DFT results

compound & symmetry & system & theory & remark & result \\
\hline
α-cristobalite SiO$_{2}$(101) with an initial single-silanol density of 4.9 nm⁻², following HF adsorption at 1.2 nm⁻² & - & 1.63 nm² slab cell & r2SCAN+rVV10 & - & mean Bader charge of lifted surface O bonded to 1 H from the added atoms, before modification -1.46 e; mean Bader charge after the modification, lifted surface O bonded to 1 H of the added atoms -1.19 e \\
nitrogen vacancy near the Si$_{2}$N$_{2}$O/Si(001) interface & - & site in the amorphous Si$_{2}$N$_{2}$O film, 1.7 Å off interface 2, CN = 3 (Si) & TASK & one site in one model; a nearby site is lower; a lower state of another sort isn't counted; the same calculation in HSE06 missed its lab check & effective Hubbard correlation energy U of the defect at charge 0 0.87 eV \\
β-Ga$_{2}$O$_{3}$ & - & C$_\text{i}$ & r2SCAN with HSE06 band edges & a lower state may be missing; such peaks were too low in GaN & E$_{em}$ (radiative h⁺ capture, initial charge 0) 1.76 eV \\
polar Pca2₁ phase of HfO$_{2}$ with 3.12 cat.% Si & - & cell relaxed to zero stress, single Hf$_{31}$SiO$_{64}$ SQS, all units switched together via the tetragonal structure & DFT-LDA & not checked against measurements & polarisation switching barrier 42.2 meV per formula unit; total energy change on polarization reversal with the dopant configuration frozen 0.2 meV per formula unit; P$_{s}$ = ΔP/2 along the c axis 52.3 μC/cm² \\
F-covered Al(111) (3.6 F atoms per nm² on the terrace) & - & etch step *AlF + *F → AlF2(g) (the Al is an adatom, and takes F from the terrace), 1.10 nm² slab cell & transition-state theory on r2SCAN+rVV10 & not checked against measurements; a lower path may exist; the products lie above the transition state; the saddle may be that of another motion & log10 of the barrier-crossing rate constant in s⁻¹ at 25 °C 10.0; log10 of the barrier-crossing rate constant in s⁻¹ at 250 °C 11.3; log10 of the barrier-crossing rate constant in s⁻¹ at 600 °C 12.0 \\
dissociative ionization of gas-phase WOCl$_{2}$ by electron impact to give WCl$_{2}$⁺ + O + 2e⁻ & - & - & ωB97M-V//ωB97X-D3(BJ) & not checked against measurements; a ground state's spin is unsure & thermochemical reaction threshold ΔE(0 K) 15.62 eV \\
amorphous phase of In-Ga-Zn-O with 1:1:2 cation stoichiometry & - & In atom (bonded to 5 O; to 6 O without the defect; 2.31 Å from the defect) at an O vacancy (charge 0; the missing O was bonded to 1 In and 2 Ga; nearest metals Ga at 1.5 Å, Ga at 1.6 Å, In at 2.3 Å, Zn at 3.1 Å and Ga at 3.4 Å) & LAK on r2SCAN geometries & such values missed their lab check, which had only other elements; a learned potential made the glass & ¹¹⁵In C_Q -290 MHz \\
bixbyite In$_{2}$O$_{3}$ & - & Zn$_\text{In}$–V$_\text{O}$, charge +1, on the In site with 6 O at 2.13 to 2.23 Å, atom: O with 1 Zn at 2.08 Å and 3 In at 2.12 to 2.28 Å, 2.1 Å from the defect & r2SCAN ΔSCF & such values missed their lab check & ΔE$_{B}$(O 1s) relative to the perfect crystal 0.44 eV; O 1s BE shift due to initial-state effects, relative to the perfect lattice 0.58 eV; final-state relaxation contribution to the O 1s BE shift from the perfect-lattice value -0.14 eV \\
cubic W & Im$\bar{3}$m & substitutional Bi (W site) at the 1/2⟨111⟩ dislocation of screw character, b = 1/2⟨111⟩, line direction ⟨111⟩, defect spacing of 8.2 Å along the line & RPBE on PBEsol geometries & the same calculation in r2SCAN missed its lab check & E$_{b}$ to the dislocation, positive if attractive 1.13 eV \\
ionization of C$_{3}$H$_{3}$O$_{4}$⁻ to its conjugate base C$_{3}$H$_{2}$O$_{4}$²⁻ and H⁺ in aqueous solution & - & ligand, in any protonation state: malonate & r2SCAN-D4/SMD//B3LYP-D4 with 12 explicit outer waters & the method's mean absolute error on like measurements is 2.0 log units; a structure keeps a stray imaginary mode & dissociation constant (pKa, 25 °C) 4.1 \\
H interstitial (H_i) near the interface, o-Hf$_{0.5}$Zr$_{0.5}$O$_{2}$(100) on a-SiO$_{2}$ & - & distance to interface 2 = 2.7 Å, in a-SiO$_{2}$, CN(O) = 1 at q = +1, CN(Si) = 1 and CN(Zr) = 1 at q = -1 & HISS & one site in one model; one charge is only metastable; its depth differs with its charge; the same calculation in HSE06 missed its lab check & CTL (+1/0) relative to the o-Hf$_{0.5}$Zr$_{0.5}$O$_{2}$ VBM 7.39 eV \\
GaN & - & V$_\text{Ga}$–F$_\text{i}$, lowest formation energy configuration for each q & r²SCAN & not checked against measurements & charge-state -2 relaxation volume, Fermi level pinned to the valence band edge 7.9 Å3; relaxation volume for q = -2, E$_{F}$ at the CBM -3.5 Å3; sensitivity of the defect formation energy to biaxial tensile strain in the (001) plane, charge state -2, electron chemical potential at the VBM -122 meV/%; dE_f/dε for uniaxial stress ∥ [100] (ε > 0 in tension, q = -2, E$_{F}$ = E$_{VBM}$, min. over orientations) -53 meV/%; strain coefficient of the formation energy (tension positive) for uniaxial loading along [100] with free lateral relaxation, most positive over orientations, charge -2, Fermi level at E$_{V}$ -18 meV/% \\